Calculated properties

| Crystal | System | Method | Remark | Result |
|---|---|---|---|---|
| Al substituting for Zr in a TiN(001)/monoclinic ZrO<sub>2</sub>(010)/TiN(001) stack carrying 5.5 extra O atoms per nm² | within the monoclinic ZrO<sub>2</sub> layer, d = 3.4 Å from the electrode's outermost plane, interface 1, 7 O neighbours, 9.2×10¹³ cm^-2 | GGA-PBEsol | one site in one model; the defect moves or rebonds away from this site; includes a wider rearrangement of the stack; only its sign was checked against measurements | shift of the metal/oxide barrier for electrons (positive toward higher effective work function) 0.04 eV |
| diffusion of the Si self-interstitial along the (101) twin boundary in MnP-type NiSi | - | r2SCAN meta-GGA | not checked against measurements; a path might leave an antisite behind; the defect's lowest form includes an antisite, and might come apart | migration barrier along the easiest direction, referenced to bulk -0.91 eV; migration barrier in the easiest direction minus the bulk's, plus the segregation energy -3.88 eV |
| amorphous InGaZnO4 | O atom (bonded to 2 In, 1 Ga and 1 Zn; 3.65 Å from the defect) at an O vacancy (charge +2; the missing O was bonded to 2 In and 2 Ga; nearest metals Ga at 2.2 Å, In at 2.3 Å, Ga at 2.3 Å, In at 2.7 Å and Zn at 3.0 Å) | HSE06 on r2SCAN geometries | such values missed their lab check; a learned potential made the glass; includes a lasting rearrangement of the glass | ¹⁷O quadrupolar coupling constant C_Q -3.48 MHz |
| HfO<sub>2</sub> (amorphous, 6.7 surface OH per nm²) | C atom (bonded to 3 H and C) of intact adsorbed EtOH, coverage 0.84 × 10¹⁴ cm⁻² | HSE06 ΔSCF on r2SCAN+rVV10 geometries | not checked against measurements; one small patch, and a learned potential made the glass | core-level C 1s binding-energy shift (relative to C bonded to 3 H and C in gaseous EtOH) -1.01 eV |